Simulation summary

PbGe (F-43m), (110) slab, slab thickness = 9.1 Å
functional: PBE
electron work function: 4.30 eV

TiGeSi (F222), (110) slab, slab thickness = 4.3 Å
functional: LDA
remark: doubtful: it includes the strain energy of another functional's geometry
specific surface energy: 1.98 J/m²

GaZnNi2 (P4/mmm), (110) slab, slab thickness = 6.1 Å
functional: r²SCAN
D(E) averaged from about 0.2 eV below to about 0.2 eV above EF: 0.500 states/eV per atom

Ru3Pt (Imm2), neutral Pt vacancy, 36-atom cell
functional: r²SCAN
mean outward relaxation of the nearest neighbours around the defect: -0.055 Å
largest host-atom relaxation distance: 0.098 Å

Pt2MoSi3 (Pmc21), Ge incorporated on the Si sublattice (Ge_Si) (next to 1 Mo, 5 Pt and 2 Si), site fraction 1/12
functional: PBE
remark: doubtful: it includes the strain energy of another functional's geometry
energy of substitution: 0.50 eV

ordered Si0.5Ge0.5 (I-4m2), B incorporated on the Si sublattice (B_Si) (next to 2 Ge and 2 Si), site fraction 1/15
functional: PBEsol
energy of substitution: 0.82 eV

NbTaO5 (P21/m), (010) slab, slab thickness = 3.9 Å
functional: HSE06@PBE
calculated band gap: 4.69 eV

AlAuTe2 (R3m), (11-20) slab, slab thickness = 8.9 Å
functional: revPBE+D3(BJ)
EA: 3.80 eV